First-principles data

SrPd4Si2 (Cmmm), (130) face / r2SCAN / work function φ: 3.76 eV
HoMn6Sn6 (P6/mmm), (10-11) surface / r2SCAN / surface energy: 0.93 J m⁻²
TbNiGe (Pnma) / r2SCAN / incompressibility: 111 GPa
SiTeS (P-1), temperature: 300 / Boltzmann equation in r2SCAN+rVV10 (remark: relaxed again to a c axis 13% shorter than its try's) / r2SCAN BTE lattice thermal conductivity at 300 K, averaged over x, y and z: 3.19 W/(m K) / smallest principal value of the lattice thermal conductivity tensor at 300 K from the Boltzmann transport equation with r²SCAN: 0.81 W/(m K) / κL,max/κL,min at 300 K (r2SCAN, BTE): 9.29 / average phonon linewidth-to-frequency ratio at 300 K from the Boltzmann transport equation with r2SCAN: 1.77 % / proportion of κL due to wave-like phonon tunnelling at 300 K (Boltzmann equation, r2SCAN): 1.38 %